Computed values

Compound & System & Functional & Remark & Result \\
\hline
amorphous Ga2O3 & Ga atom (with a share of the trapped electrons; neighbours O at 1.89, 1.98, 2.03 and 2.04 Å; nearest metal Ga at 2.45 Å; 1.5 Å from the defect) at an O vacancy (charge 0; the missing O was bonded to 3 Ga; nearest metals Ga at 1.4 Å, Ga at 1.5 Å, Ga at 2.3 Å, Ga at 3.2 Å and Ga at 3.6 Å) & HSE06 on r2SCAN geometries & such values missed their lab check; a learned potential made the glass & C_Q(⁷¹Ga) -24.4 MHz; EFG asymmetry parameter η 0.77 \\
a-InGaZnO4 model prepared by cooling at 270 K/ps & Ga atom (with a share of the trapped electrons; neighbours O at 1.86, 1.95 and 1.98 Å; nearest metal Ga at 2.45 Å; 1.48 Å from the defect) at an O vacancy (charge 0; the missing O was bonded to 1 In and 2 Ga; nearest metals Ga at 1.4 Å, Ga at 1.5 Å, In at 2.3 Å, In at 3.3 Å and In at 3.7 Å) & LAK on r2SCAN geometries & such values missed their lab check; a learned potential made the glass; includes a lasting rearrangement of the glass & C_Q(⁷¹Ga) -35.1 MHz; EFG asymmetry parameter η 0.10 \\
amorphous multicomponent oxide with In, Ga and Zn cations in a mole ratio of 1:3:2 & Ga atom (bonded to 4 O; 3.51 Å from the defect) at an O vacancy holding two H (charge 0; as two H on metals; the missing O was bonded to 2 In, 1 Ga and 1 Zn; nearest metals In at 1.6 Å, Ga at 1.8 Å, Zn at 2.7 Å, In at 3.3 Å and Ga at 3.8 Å) & HSE06 on r2SCAN geometries & such values missed their lab check; a learned potential made the glass; the structure isn't a minimum in HSE06; includes a lasting rearrangement of the glass & C_Q(⁷¹Ga) 21.7 MHz \\
amorphous multicomponent oxide with In, Ga and Zn cations in a mole ratio of 2:1:1 & Ga atom (bonded to 5 O; to 4 O without the defect; 3.90 Å from the defect) at an O vacancy (charge 0; the missing O was bonded to 2 In and 1 Ga; nearest metals Ga at 1.6 Å, In at 1.7 Å, In at 2.2 Å, Zn at 3.8 Å and In at 3.9 Å) & HSE06 on r2SCAN geometries & such values missed their lab check; a learned potential made the glass & C_Q(⁷¹Ga) 26.8 MHz \\